Simulation summary

With DFT (r2SCAN), we obtain for a neutral Li vacancy (next to 4 Li and 4 Pd) in Li2PdSb [F-43m] (32-atom cell) (remark: doubtful) a largest host-atom relaxation distance of 0.278 Å.
With DFT (r2SCAN), we obtain for a neutral O vacancy (next to 1 Mo) in Sr4MoAlO8 [Cmmm] (28-atom cell) a largest host-atom relaxation distance of 0.091 Å.
Calculations on a neutral Ir interstitial in Rh3IrGe4 [Pm] (32-atom cell) with DFT (r2SCAN) yield a largest host-atom relaxation distance of 0.350 Å.
Calculations on the neutral Xe interstitial in Cs₂MgFeC₆N₆ [Fm-3m, No. 225] (32-atom supercell) with DFT (PBEsol) yield a largest host-atom relaxation distance of 3.435 Å.
Calculations on a neutral vacancy on the O sublattice (5-fold site) in Ca₆VO₈ [I4/mmm, No. 139] (30-atom supercell) with DFT (PBEsol) yield a largest host-atom relaxation distance of 0.132 Å.
Calculations on a neutral Zn self-interstitial in Ca₃ZnAl₃Sn₂ [P31m, No. 157] (27-atom supercell) with DFT (PBEsol) yield a largest host-atom relaxation distance of 0.601 Å.
With DFT (PBEsol), we obtain for a neutral He interstitial in Ti2AgAl3 [R-3m] (24-atom cell) a largest host-atom relaxation distance of 0.188 Å.
Calculations on the neutral O interstitial in TaMo₄ [I4/mmm, No. 139] (25-atom supercell) with DFT (r2SCAN) yield a largest host-atom relaxation distance of 0.274 Å.
Calculations on a neutral S self-interstitial in MgCd₂S₂Se [Cm, No. 8] (36-atom supercell) with hybrid DFT (HSE06) yield a largest host-atom relaxation distance of 1.237 Å.
Calculations on a neutral vacancy on the O sublattice in NbOCl₂Br [C2, No. 5] (30-atom supercell) with rVV10 yield a largest host-atom relaxation distance of 0.348 Å.
With DFT (r2SCAN), we obtain for the neutral H interstitial in Hf₂Rh₆C [Fm-3m, No. 225] (36-atom supercell) a largest host-atom relaxation distance of 0.115 Å.
Calculations on a neutral O vacancy (site 2 of 4) in Mg2GeSi2O8 [C2/m] (26-atom cell) with hybrid DFT (HSE06) yield a largest host-atom relaxation distance of 0.807 Å.